free pair of neutral zinc and technetium atoms, lowest-energy state found, zero impact parameter, as a function of c.m. collision energy by scalar-relativistic PBE0 (remark: not checked against measurements) -> distance of closest approach (at 1 eV) 2.030 Å, distance of closest approach (at 3 eV) 1.844 Å, distance of closest approach (at 10 eV) 1.595 Å, distance of closest approach (at 30 eV) 1.343 Å, distance of closest approach (at 100 eV) 1.064 Å, distance of closest approach (at 300 eV) 0.826 Å
free pair of neutral arsenic and rhenium atoms, lowest-energy state found, zero impact parameter, as a function of c.m. collision energy by scalar-relativistic MP2 (remark: not checked against measurements; lacks spin-orbit coupling, which matters here) -> distance of closest approach (at 1 eV) 1.805 Å, distance of closest approach (at 3 eV) 1.732 Å, distance of closest approach (at 10 eV) 1.597 Å, distance of closest approach (at 30 eV) 1.407 Å, distance of closest approach (at 100 eV) 1.142 Å, distance of closest approach (at 300 eV) 0.903 Å
an isolated pair of neutral Cl and Ir atoms, lowest electronic state found, head-on collision, by centre-of-mass energy by scalar-relativistic Hartree-Fock (remark: not checked against measurements; lacks spin-orbit coupling, which matters here) -> distance of closest approach (at 1 eV) 1.818 Å, distance of closest approach (at 3 eV) 1.720 Å, distance of closest approach (at 10 eV) 1.537 Å, distance of closest approach (at 30 eV) 1.321 Å, distance of closest approach (at 100 eV) 1.063 Å
free pair of neutral palladium and indium atoms, lowest-energy state found, zero impact parameter, as a function of c.m. collision energy by scalar-relativistic PBE0 (remark: not checked against measurements) -> distance of closest approach (at 1 eV) 1.953 Å, distance of closest approach (at 3 eV) 1.864 Å, distance of closest approach (at 10 eV) 1.693 Å, distance of closest approach (at 30 eV) 1.482 Å, distance of closest approach (at 100 eV) 1.215 Å, distance of closest approach (at 300 eV) 0.958 Å
free pair of neutral fluorine and cadmium atoms, lowest-energy state found, zero impact parameter, as a function of c.m. collision energy by scalar-relativistic PBE0 (remark: not checked against measurements) -> distance of closest approach (at 1000 eV) 0.4765 Å, distance of closest approach (at 3000 eV) 0.3103 Å
free pair of neutral cesium and lead atoms, lowest-energy state found, zero impact parameter, as a function of c.m. collision energy by scalar-relativistic MP2 (remark: not checked against measurements; lacks spin-orbit coupling, which matters here) -> distance of closest approach (at 1 eV) 2.571 Å, distance of closest approach (at 3 eV) 2.335 Å, distance of closest approach (at 10 eV) 2.010 Å, distance of closest approach (at 30 eV) 1.690 Å, distance of closest approach (at 100 eV) 1.345 Å
free pair of neutral chromium and nickel atoms, lowest-energy state found, zero impact parameter, as a function of c.m. collision energy by scalar-relativistic MP2 (remark: not checked against measurements; far from CCSD(T), as second order isn't enough) -> distance of closest approach (at 30 eV) 1.124 Å
free pair of neutral niobium and antimony atoms, lowest-energy state found, zero impact parameter, as a function of c.m. collision energy by scalar-relativistic CCSD(T) (remark: not checked against measurements) -> distance of closest approach (at 1 eV) 2.010 Å, distance of closest approach (at 3 eV) 1.928 Å, distance of closest approach (at 10 eV) 1.759 Å, distance of closest approach (at 30 eV) 1.523 Å, distance of closest approach (at 100 eV) 1.225 Å, distance of closest approach (at 300 eV) 0.952 Å
an isolated pair of neutral Ni and Rh atoms, lowest electronic state found, head-on collision, by centre-of-mass energy by scalar-relativistic PBE0 (remark: not checked against measurements) -> distance of closest approach (at 1 eV) 1.711 Å, distance of closest approach (at 3 eV) 1.626 Å, distance of closest approach (at 10 eV) 1.467 Å, distance of closest approach (at 30 eV) 1.270 Å, distance of closest approach (at 100 eV) 1.030 Å, distance of closest approach (at 300 eV) 0.812 Å
free pair of neutral neon and lutetium atoms, lowest-energy state found, zero impact parameter, as a function of c.m. collision energy by scalar-relativistic Hartree-Fock (remark: not checked against measurements) -> distance of closest approach (at 1000 eV) 0.505 Å, distance of closest approach (at 3000 eV) 0.3462 Å
free pair of neutral fluorine and copper atoms, lowest-energy state found, zero impact parameter, as a function of c.m. collision energy by scalar-relativistic CCSD(T) (remark: not checked against measurements) -> distance of closest approach (at 1 eV) 1.309 Å, distance of closest approach (at 3 eV) 1.261 Å, distance of closest approach (at 10 eV) 1.154 Å, distance of closest approach (at 30 eV) 1.000 Å, distance of closest approach (at 100 eV) 0.783 Å, distance of closest approach (at 300 eV) 0.579 Å
free pair of neutral boron and zinc atoms, lowest-energy state found, zero impact parameter, as a function of c.m. collision energy by scalar-relativistic CCSD(T) (remark: not checked against measurements) -> distance of closest approach (at 1000 eV) 0.3271 Å, distance of closest approach (at 3000 eV) 0.2006 Å
free pair of neutral bromine and silver atoms, lowest-energy state found, zero impact parameter, as a function of c.m. collision energy by scalar-relativistic LDA (remark: not checked against measurements) -> distance of closest approach (at 1000 eV) 0.654 Å, distance of closest approach (at 3000 eV) 0.4664 Å
an isolated pair of neutral F and Nb atoms, lowest electronic state found, head-on collision, by centre-of-mass energy by scalar-relativistic CCSD(T) (remark: not checked against measurements) -> distance of closest approach (at 1000 eV) 0.452 Å
free pair of neutral argon and platinum atoms, lowest-energy state found, zero impact parameter, as a function of c.m. collision energy by scalar-relativistic r2SCAN (remark: not checked against measurements) -> distance of closest approach (at 300 eV) 0.846 Å, distance of closest approach (at 1000 eV) 0.614 Å, distance of closest approach (at 3000 eV) 0.4326 Å
an isolated pair of neutral Si and Ga atoms, lowest electronic state found, head-on collision, by centre-of-mass energy by scalar-relativistic PBE0 (remark: not checked against measurements) -> distance of closest approach (at 1000 eV) 0.4725 Å, distance of closest approach (at 3000 eV) 0.315 Å
free pair of neutral manganese and bromine atoms, lowest-energy state found, zero impact parameter, as a function of c.m. collision energy by scalar-relativistic r2SCAN (remark: not checked against measurements) -> distance of closest approach (at 1 eV) 1.744 Å, distance of closest approach (at 3 eV) 1.663 Å, distance of closest approach (at 10 eV) 1.499 Å, distance of closest approach (at 30 eV) 1.287 Å, distance of closest approach (at 100 eV) 1.023 Å, distance of closest approach (at 300 eV) 0.795 Å
free pair of neutral rubidium and lead atoms, lowest-energy state found, zero impact parameter, as a function of c.m. collision energy by scalar-relativistic CCSD(T) (remark: not checked against measurements) -> distance of closest approach (at 300 eV) 0.985 Å, distance of closest approach (at 1000 eV) 0.729 Å, distance of closest approach (at 3000 eV) 0.528 Å
free pair of neutral aluminum and rhodium atoms, lowest-energy state found, zero impact parameter, as a function of c.m. collision energy by scalar-relativistic LDA (remark: not checked against measurements) -> distance of closest approach (at 1 eV) 1.575 Å, distance of closest approach (at 3 eV) 1.519 Å, distance of closest approach (at 10 eV) 1.391 Å, distance of closest approach (at 30 eV) 1.213 Å, distance of closest approach (at 100 eV) 0.981 Å, distance of closest approach (at 300 eV) 0.748 Å
free pair of neutral scandium and zirconium atoms, lowest-energy state found, zero impact parameter, as a function of c.m. collision energy by scalar-relativistic MP2 (remark: not checked against measurements; far from CCSD(T), as second order isn't enough) -> distance of closest approach (at 1 eV) 1.773 Å, distance of closest approach (at 3 eV) 1.685 Å, distance of closest approach (at 10 eV) 1.519 Å
neutral Ru atom interacting with a second neutral Ru atom in vacuum, lowest-energy state found, zero impact parameter, as a function of c.m. collision energy by scalar-relativistic MP2 (remark: not checked against measurements; far from CCSD(T), as second order isn't enough) -> distance of closest approach (at 1 eV) 1.559 Å, distance of closest approach (at 3 eV) 1.529 Å
free pair of neutral rubidium and yttrium atoms, lowest-energy state found, zero impact parameter, as a function of c.m. collision energy by scalar-relativistic CCSD(T) (remark: not checked against measurements) -> distance of closest approach (at 1000 eV) 0.636 Å
free pair of neutral neon and barium atoms, lowest-energy state found, zero impact parameter, as a function of c.m. collision energy by scalar-relativistic LDA (remark: not checked against measurements) -> distance of closest approach (at 1000 eV) 0.508 Å
free pair of neutral nitrogen and lead atoms, lowest-energy state found, zero impact parameter, as a function of c.m. collision energy by scalar-relativistic ωB97M-V (remark: not checked against measurements; lacks spin-orbit coupling, which matters here) -> distance of closest approach (at 1 eV) 1.580 Å, distance of closest approach (at 3 eV) 1.508 Å, distance of closest approach (at 10 eV) 1.364 Å, distance of closest approach (at 30 eV) 1.175 Å, distance of closest approach (at 100 eV) 0.927 Å, distance of closest approach (at 300 eV) 0.702 Å
an isolated pair of neutral Ta and Pt atoms, lowest electronic state found, head-on collision, by centre-of-mass energy by scalar-relativistic ωB97M-V (remark: not checked against measurements) -> distance of closest approach (at 300 eV) 0.993 Å, distance of closest approach (at 1000 eV) 0.766 Å, distance of closest approach (at 3000 eV) 0.582 Å
free pair of neutral sulfur and iridium atoms, lowest-energy state found, zero impact parameter, as a function of c.m. collision energy by scalar-relativistic MP2 (remark: not checked against measurements) -> distance of closest approach (at 300 eV) 0.824 Å, distance of closest approach (at 1000 eV) 0.590 Å
free pair of neutral copper and rhodium atoms, lowest-energy state found, zero impact parameter, as a function of c.m. collision energy by scalar-relativistic r2SCAN (remark: not checked against measurements) -> distance of closest approach (at 1 eV) 1.760 Å, distance of closest approach (at 3 eV) 1.673 Å, distance of closest approach (at 10 eV) 1.499 Å, distance of closest approach (at 30 eV) 1.292 Å, distance of closest approach (at 100 eV) 1.047 Å, distance of closest approach (at 300 eV) 0.822 Å
free pair of neutral nitrogen and rhenium atoms, lowest-energy state found, zero impact parameter, as a function of c.m. collision energy by scalar-relativistic ωB97M-V (remark: not checked against measurements) -> distance of closest approach (at 300 eV) 0.662 Å, distance of closest approach (at 1000 eV) 0.4613 Å, distance of closest approach (at 3000 eV) 0.3112 Å
free pair of neutral nitrogen and iron atoms, lowest-energy state found, zero impact parameter, as a function of c.m. collision energy by scalar-relativistic PBE0 (remark: not checked against measurements) -> distance of closest approach (at 1000 eV) 0.356 Å, distance of closest approach (at 3000 eV) 0.2211 Å
an isolated pair of neutral La and Bi atoms, lowest electronic state found, head-on collision, by centre-of-mass energy by scalar-relativistic Hartree-Fock (remark: not checked against measurements; lacks spin-orbit coupling, which matters here) -> distance of closest approach (at 1 eV) 2.502 Å, distance of closest approach (at 3 eV) 2.310 Å, distance of closest approach (at 10 eV) 2.031 Å, distance of closest approach (at 30 eV) 1.728 Å, distance of closest approach (at 100 eV) 1.373 Å
free pair of neutral potassium and hafnium atoms, lowest-energy state found, zero impact parameter, as a function of c.m. collision energy by scalar-relativistic PBE0 (remark: not checked against measurements) -> distance of closest approach (at 300 eV) 0.836 Å, distance of closest approach (at 1000 eV) 0.599 Å, distance of closest approach (at 3000 eV) 0.4261 Å
free pair of neutral beryllium and tellurium atoms, lowest-energy state found, zero impact parameter, as a function of c.m. collision energy by scalar-relativistic PBE0 (remark: not checked against measurements) -> distance of closest approach (at 1 eV) 1.610 Å, distance of closest approach (at 3 eV) 1.525 Å, distance of closest approach (at 10 eV) 1.346 Å, distance of closest approach (at 30 eV) 1.100 Å, distance of closest approach (at 100 eV) 0.811 Å, distance of closest approach (at 300 eV) 0.588 Å